Computed values

Calculations on Na_{Al} in wurtzite AlN (total magnetic moment 1 μB for q = -1 and 0 μB for q = -2) with HISS yield a ΔQ in the one-dimensional configuration coordinate diagram (-1/-2) of 1.21 amu^½ Å and a max. atomic displacement, -1/-2 of 0.13 angstrom.
Calculations on the bond-breaking step that turns adsorbed Si2Cl6 into adsorbed SiCl2SiCl3 plus chlorine adatom on Co/Si-terminated CoSi2(110) with RPBE//rev-vdW-DF2 (remark: DFT didn't follow the whole path; the reactant is unbound in this method, so this means little) yield an intrinsic activation energy of the surface step, from the adsorbed reactant of 0.66 eV.
With PBE0-D3(BJ) on r2SCAN+rVV10 geometries, we obtain for the reaction Sn-O + NH3 → Sn-NH2 + H-O of one molecule with one Sn-O bond in amorphous SnO2 (at one 2.04 Å bond picked for a low product, with the attacked Sn bonded to 6 O, and the leaving O to 2 Sn at an angle of 141° to the bond) (remark: not checked against measurements; a learned potential made the glass; other bonds change too; the search is unsure in glasses with a metal) an initial-state energy (molecule next to the bond) referenced to the free gas and the bare glass of 0.08 eV.
Calculations on the reaction RuF5* → RuF4* + F* on Al-terminated RuAl(100) precovered with 22.3 Ru per nm² (1.07 nm² cell) with rev-vdW-DF2 (remark: this method missed its lab check on clean surfaces' barriers; the layer has a lower arrangement that the search missed; counts from the reactant's rearranged layer; the layer is metastable; further bonds break past the saddle) yield an apparent activation energy relative to the gas-phase reactant of -5.33 eV and a change in transition-state energy from the clean surface, with both energies relative to the gas of 2.95 eV.
With rev-vdW-DF2, we obtain for the reaction SiH3CH3* → CH3* + SiH3* on Ru/Si-terminated CsCl-type RuSi(110) precovered with 8.2 CH3 per nm² (supercell area of 0.97 nm²) (remark: this method missed its lab check on clean surfaces' barriers; the surface itself rearranges; the layer rearranges into a higher form than its reference, and a lower one may exist; the saddle has no imaginary mode on a rigid slab; the saddle is mainly another motion than the bond's breaking) an intrinsic activation energy of the surface step, from the adsorbed reactant of 2.20 eV and a reverse activation energy relative to the separately adsorbed products of 0.93 eV.
With LDA, we obtain for ZrO2 (polar orthorhombic, No. 29) doped with Ba and Ta on 6.25% and 12.5% of the cation sites respectively (stress-free, Zr26Ta4Ba2O64 SQS supercell, one configuration) an orientationally averaged static dielectric constant, clamped cell of 26.4, a long-axis (a) static dielectric constant, strain-clamped of 23.5, an εb at fixed strain (static) of 29.0 and a static dielectric tensor component ε33 at fixed strain, with 3 along the polar axis c of 26.5.
Calculations on the reaction Al(acnac)* + 2 F* → Al vacancy + AlF2(acnac)(g) (acnac = 4-iminopent-2-en-2-olate) at a top Al atom (originally bonded to 6 F) on α-AlF3(01-12) at its sixfold-coordinated site (1.92 nm² supercell) with ωB97M-V//r2SCAN+rVV10 (remark: not checked against measurements) yield an energy required for desorption of the etch product of 5.56 eV.
With r²SCAN, we obtain for orthorhombic HfO2 [#29] (polar orthorhombic, shortest axis b and longest a, shear system (001)[010], other five stress components relaxed) a stored elastic energy under 1.4% shear deformation of 0.7 meV/atom, a stored elastic energy under 3.5% shear deformation of 4.2 meV/atom, a stored elastic energy under 7% shear deformation of 16.6 meV/atom, a stored elastic energy under 8.8% shear deformation of 25.7 meV/atom, a stored elastic energy under 10.5% shear deformation of 36.3 meV/atom and a stored elastic energy under 10.9% shear deformation of 39.1 meV/atom.
With r²SCAN, we obtain for brittle cleavage parallel to the (001) crystallographic plane of tetragonal SiO2 [#92] (α-cristobalite structure, cut between atomic planes 0.79 Å apart, with O outermost on both sides, reconstructed in a cell of 4.97 × 9.94 Å) (remark: not checked against measurements; may depend on the slab's thickness; the slab may have begun to change phase, so it may depend on the thickness) a relaxed cleavage energy (sum over both faces, most stable structure found in r2SCAN) of 1.642 J/m2.
Calculations on Tc_{Al} in alpha-Al2O3 (charge +3, spin 1/2, about C1 symmetry, nucleus: Tc with 6 O at 1.76 to 1.97 Å, part of the defect and with the most spin) with PBEsol on HSE06 geometries (remark: transition-metal guests' couplings missed their lab check; the orbital term is left out, and may be large) yield a ⁹⁹Tc Fermi contact coupling of -228 MHz and a ⁹⁹Tc dipolar hyperfine constant b (A∥ = a + 2b) of -125 MHz.
Calculations on an O atom (neighbours In at 2.14 Å (which has 5 O), In at 2.15 Å (6 O), In at 2.21 Å (5 O), In at 2.38 Å (6 O); 2.42 Å from the defect) at an O vacancy (charge 0; the missing O was bonded to 4 In; nearest metals In at 2.0 Å, In at 2.2 Å, In at 2.5 Å, In at 2.5 Å and In at 3.4 Å) in amorphous form of In2O3 (broadening of 1 eV, energy axis shifted so the ZnO peak matches experiment) with LAK with a full core hole on r2SCAN geometries (remark: not checked against measurements; a learned potential made the glass; it may ionize in a larger cell) yield an O K-edge absorption intensity at the top of peak 1 of 3 (as a cross section) of 0.91 Mb, a X-ray absorption cross-section σ at the 2nd of 3 O K-edge peaks of 0.58 Mb and an O K-edge XAS peak height (absolute cross section, 3rd of 3 peaks) of 0.83 Mb.
Calculations on the reaction Al(CH3CH(CH2)CH3)2(hfac)* → Al(CH3CH(CH2)CH3)(hfac)* + CH3CH(CH2)CH3* on Al/Cu-terminated θ-CuAl2(101) (hfac: hexafluoroacetylacetonate) with harmonic transition-state theory on optB88-vdW//rev-vdW-DF2 (remark: the same calculation in rev-vdW-DF2 missed its lab check on barriers; the barrier may be far too high, as the top wasn't joined to the reactant; no saddle, as the path falls straight to the products; further bonds break past the saddle) yield a base-10 logarithm of the per-site reverse rate constant in s⁻¹ at 300 °C and unit coverages of 4.5 and a log10 of the reaction probability per gas-surface collision at 300 °C of 0.0.